{"compound": "reaction Ir(EtCp)(chd)* → Ir(chd)* + (EtCp)* on Ir(111) precovered with 5.6 CO per nm²", "system": "1.61 nm² cell, chd: 1,3-cyclohexadiene", "method": "harmonic transition-state theory on rev-vdW-DF2", "remark": "this method missed its lab check on clean surfaces' barriers; DFT didn't follow the whole path; the saddle is mainly another motion than the bond's breaking; may be too fast, as any rise to the separated fragments isn't counted", "log10 k_fwd (s⁻¹) at 200 °C": 5.4, "log10 k_fwd (s⁻¹) at 300 °C": 6.3, "log10 k_fwd (s⁻¹) at 400 °C": 7.0}
{"compound": "Rh(CH2CHCH2)(CO)2* → Rh(CO)2* + CH2CHCH2* on NH/Rh(111) (NH precoverage = 6.0 nm⁻²)", "system": "1.01 nm² cell", "method": "harmonic transition-state theory on r2SCAN+rVV10//rev-vdW-DF2", "remark": "the same calculation in rev-vdW-DF2 missed its lab check on clean surfaces' barriers; the layer rearranges into a higher form than its reference, and a lower one may exist; the barrier may be too high, as the path starts above the reactants' lowest state; DFT didn't follow the whole path; the slab's lower magnetic state isn't used; may be too fast, as any rise to the separated fragments isn't counted", "log10 k_fwd (s⁻¹) at 200 °C": -0.6, "log10 k_fwd (s⁻¹) at 300 °C": 1.7, "log10 k_fwd (s⁻¹) at 400 °C": 3.2}